Computed values

bare β-Si3N4(0001), reaction AlMe2* → AlMe* + Me* (further dissociation; following AlMe3 → AlMe2* + Me*; the grafted Al is bonded to three N and one Si of the surface), 1.50 nm² cell | r²SCAN+rVV10 (remark: a ligand had already left the adsorbed group, unlike in the equation; the starting fragment isn't quite the equation's; charges from the smooth valence density) | Bader charge of the reacting Si atom at the transition state: 2.89 e | Bader charge of the reacting N atom at the transition state: -2.26 e | Bader charge of the reacting Al atom at the transition state: 2.35 e | Bader charge of the reacting C atom at the transition state: -0.77 e
SiO$_2$(101) surface (α-cristobalite) bearing 4.9 OH/nm² as single silanols, reaction O-SiHMe(OEt)* + O3 → O-SiMe(OEt)(OOOH)* (oxidant's insertion; following O-H* + SiHMe(OEt)2 → O-SiHMe(OEt)* + EtOH; the grafted Si is bonded to one O of the surface), 1.63 nm² cell | r²SCAN+rVV10 | Bader charge of the reacting Si atom at the transition state: 3.05 e | Bader charge of the reacting H atom at the transition state: -0.38 e